Simulation summary

## AcLaTl<sub>2</sub>Se<sub>2</sub>S<sub>2</sub> [P2/m]
SG4 results
formation energy: -1.38 eV/atom

## hexagonal CdSe, at 8 GPa
WC results
calculated smallest direct gap: 0.676 eV
measured: CdSe (P63mc) at ambient pressure: band gap 1.73 eV (bulk)